| compound | system | method | remark | result |
|---|---|---|---|---|
| one Na atom on free-standing monolayer 1H-NbS2 with two S vacancies, one in each face and as close as they can be | where it lands | rev-vdW-DF2 | the same calculation in r2SCAN+rVV10 missed its lab check | distance from the sheet's mid-plane 3.06 Å |
| one Sb atom on free-standing graphene with a divacancy whose 4 rim atoms are replaced by O | at the transition state for passing through | r²SCAN+rVV10 | - | distance from the sheet's mid-plane 0.04 Å; Bader charge of Sb 1.33 e; Hirshfeld moment of Sb 0.28 μB; net spin moment 1 μB; shortest Sb-C distance 2.05 Å; shortest Sb-O distance 2.06 Å |